DFT results

hexagonal MoSe2(0001)/cubic InP(110) junction
functional: r2SCAN+rVV10
work of separation: 0.27 J/m²
shortest distance across: 3.33 Å
interface dipole: -0.05 eV